DFT results

rev-vdW-DF2 gives SiH2CH3 adsorbed on Si-terminated tetragonal WSi2(112) precovered with 9.6 CO per nm² (periodic surface cell of 1.24 square nanometres) (remark: the surface itself rearranges; the layer rearranges into a lower form than its reference; the layer has a lower arrangement that the search missed; the search may have missed a lower arrangement of the layer; may include a further rebuilding of the surface; the layer is metastable) a shortest Si(adsorbate)–Si(surface) bond length of 2.37 Å, an adsorbate C–H bond length of 1.10 Å, an adsorbate C–Si bond length of 1.87 Å and an adsorbate Si–H bond length of 1.49 Å.